Computed values

1. O diffusion along the Σ11 (332)[1-10] symmetric tilt grain boundary in bcc Mo: RPBE (remark: the same calculation in r2SCAN missed its lab check; the path in the bulk is nearly flat, and its top is unsure) activation energy difference relative to bulk diffusion, along the easiest direction 1.08 eV, Ea,gb(min) − Ea,bulk + ΔE_seg -1.29 eV